orthorhombic C$_{10}$H$_6$As$_4$O$_4$ (space group #69) / r²SCAN+D3(BJ) / crystallographic density D$_x$: 2.315 g cm⁻³ / mean NN distance: 1.272 Å / lattice parameter a: 6.487 Å / b: 11.87 Å / c-axis lattice parameter: 18.25 Å / mean distance between the As site and its first-shell neighbors: 1.857 Å
rhombohedral VTi$_5$Al$_2$ (space group #166) / DFT-PBEsol / crystallographic density D$_x$: 4.529 g cm⁻³ / mean NN distance: 2.696 Å / lattice parameter a: 4.474 Å / c-axis lattice parameter: 21.84 Å / average distance from the Ti site to its 8 nearest neighbors: 2.743 Å
cubic Ta$_6$IrRh (space group #200) / DFT (r2SCAN) / crystallographic density D$_x$: 16.89 g cm⁻³ / mean NN distance: 2.643 Å / lattice parameter a: 5.139 Å / average distance from the Ta site to its 14 nearest neighbors: 2.986 Å
CaLi4P2 (space group R-3m) / DFT (r2SCAN) / crystallographic density D$_x$: 1.868 g cm⁻³ / mean NN distance: 2.557 Å / lattice parameter a: 4.211 Å / c-axis lattice parameter: 22.54 Å / mean distance between the Li site and its first-shell neighbors: 2.635 Å